Computed values

* Rb2Hg2PdCl8 [C2/m]: r2SCAN+rVV10 mass per unit volume 4.58 g/cm^3, E_hull (compound itself excluded from the hull) -15 meV/atom, energy of cohesion 2.71 eV per atom
* Li3NiNCl [P-6m2]: r2SCAN mass per unit volume 1.61 g/cm^3, E_hull (compound itself excluded from the hull) 163 meV/atom, energy of cohesion 3.38 eV per atom, DOS at E_F 0.18 per eV per atom
* defect chalcopyrite mercury gallium telluride: r2SCAN+rVV10 mass per unit volume 6.34 g/cm^3, E_hull (compound itself excluded from the hull) -24 meV/atom, energy of cohesion 2.75 eV per atom; vs expt.: density = 6.42 g/cm³ (direct experimental density, not x-ray)
* As3BaMo3 [P63/m, hexagonal]: r2SCAN+rVV10 mass per unit volume 6.86 g/cm^3, E_hull (compound itself excluded from the hull) 45 meV/atom, energy of cohesion 4.76 eV per atom, DOS at E_F 0.60 per eV per atom
* Au2BaPt [Cmcm, orthorhombic]: PBE mass per unit volume 11.84 g/cm^3, E_hull (compound itself excluded from the hull) 216 meV/atom, energy of cohesion 3.78 eV per atom, DOS at E_F 0.28 per eV per atom
* Be2Ge2Zr [P-3m1, trigonal]: r2SCAN mass per unit volume 5.39 g/cm^3, energy of cohesion 4.48 eV per atom, DOS at E_F 0.216 per eV per atom
* AuBa2FeO5 [Pmmm, orthorhombic]: r2SCAN mass per unit volume 7.72 g/cm^3, E_hull (compound itself excluded from the hull) 70 meV/atom, energy of cohesion 4.87 eV per atom, DOS at E_F 0.09 per eV per atom
* AcAsTe [P21/m, monoclinic]: r2SCAN+D4 mass per unit volume 7.49 g/cm^3, E_hull (compound itself excluded from the hull) 10 meV/atom